Simulation summary

With r²SCAN on HSE06 geometries, we obtain for a substitutional Fe atom (FeC) in C in Fd-3m (charge +1, spin 1/2, about D2d symmetry, nucleus: C with 4 C at 1.54 Å, 3.56 Å from the atom with the most spin, mean of 4 alike) (remark: in a test radical the isotropic part was over 25% off the all-electron value) an isotropic ¹³C hyperfine coupling a of 0.31 MHz and an axial ¹³C hyperfine coupling b (A∥ = a + 2b) of 0.49 MHz.